{"formula": "MgPb", "sg": "P4/mmm, no. 123", "xc": "DFT-r2SCAN", "net moment [μB per atom]": 0.0}
{"formula": "CaCdN", "sg": "P4/nmm, no. 129", "xc": "r2SCAN+rVV10", "remark": "the magnetic order is undecided", "net moment [μB per atom]": 0.0}